First-principles data

According to PBEsol on HSE06 geometries, a germanium–oxygen divacancy in rutile germanium(IV) oxide (P42/mnm) (charge -1, spin 1/2, about Cs symmetry, nucleus: Ge with 6 O at 1.87 to 1.95 Å, 3.36 Å from the atom with the most spin) has a ⁷³Ge quadrupolar coupling constant of 15.9 MHz and a net unpaired spin inside the atomic Voronoi polyhedron of -0.001 electrons.